DFT results

compound & system & method & remark & result \\
\hline
all-amorphous HfO2-on-In3GaZn2O8 stack & O vacancy (charge +2; 1.6 Å into the amorphous In3GaZn2O8 from the interface; nearest its centre are Zn at 2.2 Å, O at 2.2 Å and O at 2.3 Å) in a stack & PBEsol on HSE06 geometries & atoms' shifts narrowly missed their lab check; one small model of the interface; includes a wider rearrangement of the stack & defect-induced initial-state ΔE_B(Zn 2p) for one atom at a distance of 2.2 Å from the defect center 0.79 eV; defect-induced initial-state ΔE_B(O 1s) for one atom at a distance of 2.2 Å from the defect center 0.88 eV; defect-induced initial-state ΔE_B(O 1s) for one atom at a distance of 2.3 Å from the defect center 0.92 eV; defect-induced chemical shift of the indium 3d binding energy (initial state, one atom, lower-valued of 2 environments at 2.4 Å from the defect centre) 0.27 eV; defect-induced ΔE_B(In 3d) (initial state, one atom 2.4 Å from the defect center, higher of 2 distinct values there) 0.64 eV; defect-induced chemical shift of the oxygen 1s binding energy (initial state, one atom, lower-valued of 2 environments at 2.5 Å from the defect centre) 0.53 eV \\
amorphous Al2O3 on amorphous InGaZn4O7 & Si on Zn's site with added H (charge +1; 2.6 Å into the amorphous InGaZn4O7 from the interface; nearest its centre are O at 1.1 Å, H at 1.3 Å and Si at 1.3 Å) in a stack & PBEsol on HSE06 geometries & atoms' shifts narrowly missed their lab check; one small model of the interface; includes a wider rearrangement of the stack & defect-induced initial-state ΔE_B(Zn 2p) for one atom at a distance of 3.6 Å from the defect center 0.91 eV; defect-induced initial-state ΔE_B(Ga 2p) for one atom at a distance of 3.7 Å from the defect center 0.82 eV; defect-induced initial-state ΔE_B(Zn 2p) for one atom at a distance of 3.7 Å from the defect center 1.10 eV; defect-induced initial-state ΔE_B(Zn 2p) for one atom at a distance of 4.0 Å from the defect center 0.44 eV; defect-induced initial-state ΔE_B(O 1s) for one atom at a distance of 4.0 Å from the defect center 0.29 eV \\